| Crystal | Case | Functional | Remark | ¹⁷O quadrupole coupling C_Q (eQV_zz/h) [MHz] | Electric-field-gradient (EFG) asymmetry η |
|---|---|---|---|---|---|
| amorphous InGaZnO4 of low density (5.24 g/cm³) | O atom (bonded to 2 In and 1 Zn at 1.95 to 2.07 Å), defect-free, quenched sample 6 | r²SCAN | such values missed their lab check; a learned potential made the glass | 4.28 | 0.68 |